Compound  Method  Remark  Work function of the separated electrode [eV]  Work of adhesion W_ad for rigid separation [J m-2]
HfSc gate electrode on amorphous HfO₂  r²SCAN  a learned potential made the glass  3.22  3.82
Ti₃Ru gate electrode on amorphous Al₂O₃  r²SCAN  a learned potential made the glass  3.55  3.79
Tc₃Zr gate electrode on amorphous ZrO₂  r²SCAN  a learned potential made the glass  3.89  3.03
Mo₃Y gate electrode on amorphous Al₂O₃  r²SCAN  a learned potential made the glass  2.93  3.15
Hf₃Ru gate electrode on amorphous ZrO₂  r²SCAN  a learned potential made the glass  3.65  3.98
Ir₃Ga gate electrode on amorphous HfSiO₄  r²SCAN  a learned potential made the glass  4.63  0.855
PtSi₃ gate electrode on amorphous HfO₂  r²SCAN  a learned potential made the glass  4.76  2.30
NbPt gate electrode on amorphous HfO₂  r²SCAN  a learned potential made the glass  4.02  2.81
TlW gate electrode on amorphous HfSiO₄  r²SCAN  a learned potential made the glass  3.67  0.252
Be₃Hf gate electrode on amorphous ZrO₂  r²SCAN  a learned potential made the glass  3.83  3.94
Sn3Al on amorphous HfO2  r²SCAN  a learned potential made the glass  4.22  1.31
Ti₃Sc gate electrode on amorphous Al₂O₃  r²SCAN  a learned potential made the glass  3.20  4.15
ScTa gate electrode on amorphous HfO₂  r²SCAN  a learned potential made the glass  3.14  3.68
Pb₃Ru gate electrode on amorphous HfSiO₄  r²SCAN  a learned potential made the glass  3.93  0.168
Mn₃Pd gate electrode on amorphous ZrO₂  r²SCAN  a learned potential made the glass  4.35  1.83
AuBa gate electrode on amorphous HfO₂  r²SCAN  a learned potential made the glass  2.32  2.06
Re₃Ti gate electrode on amorphous HfO₂  r²SCAN  a learned potential made the glass  3.75  3.41
NbRe gate electrode on amorphous ZrO₂  r²SCAN  a learned potential made the glass  3.82  3.24
Ru₃Tc gate electrode on amorphous HfO₂  r²SCAN  a learned potential made the glass  4.44  2.28
TaTc on amorphous Al2O3  r²SCAN  a learned potential made the glass  4.13  2.68
Au₃Ti gate electrode on amorphous HfO₂  r²SCAN  a learned potential made the glass  4.07  2.26
CoV gate electrode on amorphous ZrO₂  r²SCAN  a learned potential made the glass  4.04  2.99
V₃W gate electrode on amorphous ZrO₂  r²SCAN  a learned potential made the glass  3.94  3.90
Re gate electrode on amorphous Al₂O₃  r²SCAN  a learned potential made the glass  4.48  2.31